compound	case	functional	remark	SAM packing density with the lowest energy per adsorbate (2.69 vs 3.36 vs 3.84) [molecules/nm²]
bare θ-TaN(0001), ending in Ta	ordered monolayer of the phosphonic acid C10H6F17O3P (R-PO(OH)2 → RPO3H* + ½ H2, R = 1H,1H,2H,2H-perfluorodecyl)	r2SCAN+rVV10 on rev-vdW-DF2 geometries	this kind of calculation missed its lab check; at one density or more, a head's P has sunk onto the metal, so it's no plain phosphonate; at one density or more, a packing that reacted further is lower, so the layer may not last; at one density or more, a proton has passed between the heads, so the equation gives their average form	3.84